At the r²SCAN level, the hafnium antimonide HfSb<sub>2</sub> [P4/nmm, #129] shows a real part of the dielectric function at 633 nm of 9.2 and an absorptive part ε<sub>2</sub> of the complex permittivity for 633 nm light of 30.
According to r²SCAN, Sc<sub>6</sub>As<sub>2</sub>P<sub>3</sub>Se [C2/m, #12] has a real part of the dielectric function at 633 nm of 10 and an absorptive part ε<sub>2</sub> of the complex permittivity for 633 nm light of 11.
According to r²SCAN, Cr3C2 [Pnma] has a real part of the dielectric function at 633 nm of 8.3 and an absorptive part ε<sub>2</sub> of the complex permittivity for 633 nm light of 30.
According to r²SCAN, intermetallic Mg<sub>8</sub>In<sub>2</sub>Bi [C2/m, #12] has a real part of the dielectric function at 633 nm of -27 and an absorptive part ε<sub>2</sub> of the complex permittivity for 633 nm light of 22.
At the r²SCAN level, the indium niobium sulfide InNb<sub>2</sub>S<sub>4</sub> [Imm2, #44] shows a real part of the dielectric function at 633 nm of 13 and an absorptive part ε<sub>2</sub> of the complex permittivity for 633 nm light of 4.6.
At the r2SCAN+rVV10 level, PdNF [P-1] shows a real part of the dielectric function at 633 nm of 5.2 and an absorptive part ε<sub>2</sub> of the complex permittivity for 633 nm light of 1.9.
At the r²SCAN level, intermetallic VMn<sub>2</sub>Co [P4/mmm, #123] shows a real part of the dielectric function at 633 nm of 12 and an absorptive part ε<sub>2</sub> of the complex permittivity for 633 nm light of 21.
According to r²SCAN, intermetallic BaMg<sub>2</sub>In<sub>4</sub>Al [R-3m, #166] has a real part of the dielectric function at 633 nm of -18 and an absorptive part ε<sub>2</sub> of the complex permittivity for 633 nm light of 25.
At the r²SCAN level, intermetallic Ca<sub>2</sub>IrGa<sub>2</sub> [C2/c, #15] shows a real part of the dielectric function at 633 nm of -5.1 and an absorptive part ε<sub>2</sub> of the complex permittivity for 633 nm light of 12.
According to r²SCAN, VMn [Pm-3m] has a real part of the dielectric function at 633 nm of 7.0 and an absorptive part ε<sub>2</sub> of the complex permittivity for 633 nm light of 18.
At the r²SCAN level, Li2Mg3Ir2Al [P-4m2] shows a real part of the dielectric function at 633 nm of -11 and an absorptive part ε<sub>2</sub> of the complex permittivity for 633 nm light of 15.
According to r²SCAN, intermetallic Sr<sub>2</sub>MgAu<sub>7</sub> [P-4m2, #115] has a real part of the dielectric function at 633 nm of -8.0 and an absorptive part ε<sub>2</sub> of the complex permittivity for 633 nm light of 10.
At the r²SCAN level, the scandium rhodium silicide Sc<sub>3</sub>Rh<sub>4</sub>Si<sub>4</sub> [Immm, #71] shows a real part of the dielectric function at 633 nm of 2.9 and an absorptive part ε<sub>2</sub> of the complex permittivity for 633 nm light of 21.
According to r²SCAN, intermetallic BaNiAuSn<sub>2</sub> [P4/nmm, #129] has a real part of the dielectric function at 633 nm of -6.6 and an absorptive part ε<sub>2</sub> of the complex permittivity for 633 nm light of 13.
According to r²SCAN, intermetallic ScZr<sub>3</sub>Ti<sub>2</sub> [P-62m, #189] has a real part of the dielectric function at 633 nm of 1.3 and an absorptive part ε<sub>2</sub> of the complex permittivity for 633 nm light of 25.
At the r²SCAN level, Ti<sub>2</sub>CAs [R3m, #160] shows a real part of the dielectric function at 633 nm of 3.8 and an absorptive part ε<sub>2</sub> of the complex permittivity for 633 nm light of 19.
At the r²SCAN level, intermetallic Cu<sub>2</sub>AgZn<sub>2</sub>Al<sub>2</sub> [C2/m, #12] shows a real part of the dielectric function at 633 nm of -21 and an absorptive part ε<sub>2</sub> of the complex permittivity for 633 nm light of 20.
According to r²SCAN, intermetallic Mg<sub>4</sub>Pd<sub>2</sub>Zn<sub>3</sub> [P-3m1, #164] has a real part of the dielectric function at 633 nm of -5.6 and an absorptive part ε<sub>2</sub> of the complex permittivity for 633 nm light of 24.
At the r2SCAN+rVV10 level, La<sub>4</sub>BiSeS<sub>2</sub> [P2/m, #10] shows a real part of the dielectric function at 633 nm of 3.5 and an absorptive part ε<sub>2</sub> of the complex permittivity for 633 nm light of 4.1.
According to r²SCAN, ScHfNiIr [F-43m] has a real part of the dielectric function at 633 nm of -0.58 and an absorptive part ε<sub>2</sub> of the complex permittivity for 633 nm light of 10.
At the r²SCAN level, intermetallic Zr<sub>2</sub>Pt<sub>2</sub>Zn [P4/mbm, #127] shows a real part of the dielectric function at 633 nm of 0.32 and an absorptive part ε<sub>2</sub> of the complex permittivity for 633 nm light of 15.
At the r²SCAN level, intermetallic BaIn<sub>3</sub>Sn [Imm2, #44] shows a real part of the dielectric function at 633 nm of -0.49 and an absorptive part ε<sub>2</sub> of the complex permittivity for 633 nm light of 28.
At the r²SCAN level, the palladium zinc arsenide Pd<sub>12</sub>Zn<sub>3</sub>As [P4/mmm, #123] shows a real part of the dielectric function at 633 nm of -9.2 and an absorptive part ε<sub>2</sub> of the complex permittivity for 633 nm light of 25.
At the r²SCAN level, intermetallic ScIrGa<sub>3</sub> [Pm-3m, #221] shows a real part of the dielectric function at 633 nm of 5.9 and an absorptive part ε<sub>2</sub> of the complex permittivity for 633 nm light of 18.